TaTiAl10 (R-3), -0.5% biaxial strain in the (11-20) plane / r2SCAN / volume per atom 16 Å³/atom
gallium(II) sulfide (No. 166), -1.2% [11-20] uniaxial strain / PET-OMAD-S+D3(BJ) (machine-learned potential) / elastic strain energy 0.986 meV/atom / uniaxial stress σ (positive in tension) -1.276 GPa
CH2Br2 (No. 15) / HSE06+D3 / volume per atom 20 Å³/atom
Ni3Pt4W2 (No. 12), +2.4% uniaxial deformation along [100], cell otherwise fixed / optB86b-vdW / density of electronic states g(E) within roughly 0.2 eV on either side of the Fermi level 0.490 states/eV per atom
In5Sb3As2 (No. 5) / r2SCAN / average Sb-site bond length (4 nearest neighbors) 2.829 angstrom
Li2Ge2Se3 (No. 12) / HSE06 / calculated bandgap 1.4 eV
AlAu3Sr2Ge4 (No. 115), +1.6% [001] uniaxial strain / SevenNet-0 (machine-learned potential) / elastic strain energy 0.679 meV/atom / uniaxial stress σ (positive in tension) 0.610 GPa
ZnCo4Sc3 (No. 166) / PBEsol / volume per atom 14 Å³/atom